Calculated properties

We ran DFT-HSE06 on a Vac<sub>Sn</sub><sup>×</sup> center (next to 2 Sn) in Sr<sub>3</sub>AuSn<sub>3</sub> [P-1] (supercell of 28 atoms) and found that its DOS near E<sub>F</sub> (about ±0.4 eV) is 0.311 states/eV per atom.
We ran DFT-r2SCAN on a Va<sub>V</sub><sup>×</sup> center in TiVSi<sub>4</sub> [C2/m] (supercell of 36 atoms) and found that its DOS near E<sub>F</sub> (about ±0.4 eV) is 0.348 states/eV per atom.
We ran MS-PBEl on a Va<sub>Se</sub><sup>×</sup> center (next to 2 Mo and 1 V) in a sheet of PtVMoSe<sub>6</sub> (supercell of 27 atoms) and found that its DOS near E<sub>F</sub> (about ±0.4 eV) is 0.370 states/eV per atom.
We ran DFT-PBEsol on a neutral Co-on-Zr antisite in Sc2ZrCo3 [P-3m1] (36-atom cell) and found that its DOS near E<sub>F</sub> (about ±0.4 eV) is 0.675 states/eV per atom, its DOS spin polarization near E<sub>F</sub> is -0.09 %, its total spin moment m<sub>s</sub> of the cell is 8.853 μB and its largest atomic spin magnetic moment is 1.636 μB.